DFT results

| Formula | Symmetry | Case | Functional | Result |
|---|---|---|---|---|
| In2MnS2Se2 | P1 | lattice parameters set to MnGa2S2Se2 values | SevenNet-l3i5 (machine-learned potential) | minimum optical phonon frequency ω_min at the Γ point (imaginary modes negative) 59.54 cm-1 |
| Ni5AgSn2 | Amm2 | - | r²SCAN | density of electronic states g(E) within roughly 0.2 eV on either side of the Fermi level 0.588 states/eV per atom |